Computed values

The reaction F* + Hf(NMe2)4 → NMe2* + HfF(NMe2)3 (Hf(NMe2)4 = tetrakis(dimethylamido)hafnium) on F-terminated amorphous HfO2 (6.7 F nm⁻²) (1.19 nm² supercell) was studied in rev-vdW-DF2//r²SCAN+rVV10 (remark: not checked against measurements; one patch of a glass that a learned potential made; the slab has a lower form), where its reaction energy (from the separated reactants to the adsorbed products) equals -1.92 eV, its reaction energy (from the separated reactants to the separated products) equals -0.21 eV and its desorption energy of the gaseous product equals 1.71 eV.